DFT results

| Crystal | Theory | Remark | Energy relative to the R32 phase [meV/atom] |
|---|---|---|---|
| ilmenite-type zinc metastannate | DFT-HSE06 | doubtful: it includes the strain energy of another functional's geometry | -6.84 |